At the r2SCAN meta-GGA level, the (311) surface plane of Fe3 Rh4 (#12) shows an electron work function of 4.73 eV. According to r2SCAN meta-GGA, the (101) surface plane of Pd4 Sb4 Sc1 V2 (#121) has an electron work function of 4.40 eV. According to r2SCAN meta-GGA, the (11-20) surface plane of Cu1 Ga2 Mn4 Zn1 (#166) has an electron work function of 4.44 eV. According to r2SCAN meta-GGA, the (331) surface plane of Co1 Fe2 Ni1 (#225) has an electron work function of 4.38 eV. According to r2SCAN meta-GGA, the (21-30) surface plane of hexagonal Mn<sub>3</sub>Ge (#194) has an electron work function of 4.13 eV. At the r2SCAN+D4 level, the (100) surface plane of Au1 Bi1 Li2 (#62) shows an electron work function of 3.53 eV. At the r2SCAN meta-GGA level, the (100) surface plane of Ge7 Li1 Tl1 (#215) shows an electron work function of 4.60 eV. At the r2SCAN meta-GGA level, the (0001) surface of NiNb3S6 (P6322) shows an electron work function of 4.96 eV.